First-principles data

SevenNet-0 (machine-learned potential) gives the $\mathrm{F_{O}}$ defect (site 4 of 4) in monazite-type CaO$_4$Se (P2$_1$/c) (1 in 16) an energy of substitution of -0.90 eV.
r²SCAN gives the $\mathrm{Sb_{Ti}}$ defect in F$_5$OTiTl$_3$ (P1) (1 in 4) (remark: doubtful: two programs disagree under PBEsol) an energy of substitution of 7.31 eV.
PET-OMAD-S (machine-learned potential) predicts that the $\mathrm{Nb_{Mo}}$ defect (site 2 of 4) in AgMo$_9$Pt$_2$ (P2/m) (1 in 18) has an energy of substitution of -0.32 eV.
PBEsol gives the $\mathrm{As_{Bi}}$ defect (9-fold site) in Bi$_3$Ca$_5$O (Fmmm) (1 in 12) an energy of substitution of -0.51 eV.
r²SCAN predicts that the $\mathrm{Li_{Au}}$ defect (11-fold site) in Al$_2$Au$_7$Mg (Fmmm) (1 in 21) has an energy of substitution of -0.24 eV.
SevenNet-l3i5 (machine-learned potential) predicts that Mn substituting for V in Ti2VMoC4 (R3m) (1 in 4) has an energy of substitution of 1.45 eV.
PBEsol predicts that the $\mathrm{Ge_{As}}$ defect in AsScTe (P4/nmm) (1 in 8) (remark: doubtful) has an energy of substitution of 0.34 eV.
r2SCAN+D3(BJ)-ATM gives the $\mathrm{Zr_{Ta}}$ defect (6-fold site) in C$_2$Ta$_3$ (R$\bar{3}$m) (1 in 21) an energy of substitution of -0.64 eV.
HSE06 gives Mg substituting for Ni in BaNiO3 (P63mc) (1 in 6) (remark: doubtful: it includes the strain energy of another functional's geometry) an energy of substitution of 0.80 eV.
LDA gives the $\mathrm{Sn_{Te}}$ defect in stannite Cu$_2$SiTe$_4$Zn (1 in 16) an energy of substitution of 1.47 eV.
HSE06 gives Si substituting for P (site 5 of 6) in Ga4P3As (Pm) (1 in 12) (remark: doubtful: it includes the strain energy of another functional's geometry) an energy of substitution of 2.16 eV.
PBEsol gives Ge substituting for In (site 1 of 2) in Na3InP2 (P21/c) (1 in 8) (remark: doubtful) an energy of substitution of 0.71 eV.